Simulation summary

| crystal | system | functional | remark | result |
|---|---|---|---|---|
| clean Ru(0001) surface | reaction HfCp(NMe2)3 → C11H22HfN3* + H* (by C-H scission; HfCp(NMe2)3 = (cyclopentadienyl)tris(dimethylamido)hafnium) at a full inhibitor layer of acetylacetone (enol) (bound by Hacac → C5H7O2* + ½ H2; 2.5 per nm²), cell footprint 1.57 nm², gas pressure set to 10 Pa | transition-state theory on rev-vdW-DF2//r²SCAN+rVV10 | not checked against measurements; assumes that the H is carried off; the inhibitors move aside, over an unknown barrier; with estimated vibrations | log10 of the net rate per site in s⁻¹, ignoring competing reactions (150 °C) -12.3; log10 of the net rate per site in s⁻¹, ignoring competing reactions (250 °C) -11.3; log10 of the net rate per site in s⁻¹, ignoring competing reactions (350 °C) -10.6 |
| H3O⁺-assisted cleavage of the Si–N bond by HF in water for the Si(CH2SiH3)(OH)2-NHSiH3 cluster model of SiCN | 1 M pre-complexed etchant, +3 explicit H2O, associative route | ωB97M-V/SMD//B3LYP-D4 | this method missed its lab check; the change with temperature is unreliable; ωB97M-V's Si-N barriers are far below those from measured etch rates | Gibbs energy barrier at 80 °C (largest rise from the reactants or any minimum reached first) 33.5 kJ/mol; log10 of the Eyring rate per bond in s⁻¹ (80 °C, 1 mol/L of preassociated etchant) 7.9 |
| β-Si3N4(0001) surface with 6.0 F atoms and 6.0 NH groups per nm² | etch step (*N)2(*NH)SiF + HF(g) + NH3(g) → (*N)2SiF2···*NH2 + NH3(g) (HF adding across the Si-N back bond (to *NH), with NH3 as the proton's relay), computational cell spanning 1.50 nm² in the surface plane | RPBE//r²SCAN+rVV10 | r2SCAN+rVV10 missed its lab check on barriers | activation barrier (from the adsorbed state) 1.63 eV; transition-state energy (relative to the separated reactants) 1.08 eV; reverse barrier (from the adsorbed products) 0.40 eV; overall barrier (largest rise from any state to a later one, desorption included) 1.63 eV |
| bare C54-TiSi2(001) versus amorphous SiO2 with 4.1 OH per nm² | initial uptake of tetrakis(dimethylamido)molybdenum with no inhibitor, precursor at 10 Pa | transition-state theory on optB88-vdW//r²SCAN+rVV10 (no better than guessing on published processes) | r2SCAN+rVV10 missed its lab check on sticking probabilities; first steps on ideal surfaces, not a film's selectivity; one patch of a glass that a learned potential made; the slab has a lower form; this approach missed its lab check on selectivity; uptake on SiO2 may be too high; uptake on TiSi2(001) may be too high | log10 of the uptake rate on TiSi2(001) over that on SiO2 (150 °C) 0.0; log10 of the uptake rate on TiSi2(001) over that on SiO2 (250 °C) 0.0; log10 of the uptake rate on TiSi2(001) over that on SiO2 (350 °C) 0.0 |